Simulation summary

compound, space group, system, theory, result
Li5AgSe4, "C2/m, monoclinic", -, TM, R at 589 nm 18.06 %; index of refraction n for 589 nm light 1.428; imaginary refractive index (589 nm) 1.037; index of refraction n for 193 nm light 2.066; imaginary refractive index (193 nm) 1.425
BiSc3O6, "R-3, rhombohedral", -, HSE06+BSE, R at 589 nm 16.74 %; index of refraction n for 589 nm light 2.385
ordered Sr0.5Ca0.5Se2, "P4/nbm, tetragonal", using the SrCaTe4 cell parameters, GGA-PBEsol, R at 589 nm 23.59 %; index of refraction n for 589 nm light 2.829; imaginary refractive index (589 nm) 0.386; index of refraction n for 193 nm light 1.209; imaginary refractive index (193 nm) 1.710
MnP-type MoAs, "Pnma, orthorhombic", -, GGA-PBEsol, R at 589 nm 44.71 %; index of refraction n for 589 nm light 3.521; index of refraction n for 193 nm light 2.062; imaginary refractive index (193 nm) 2.745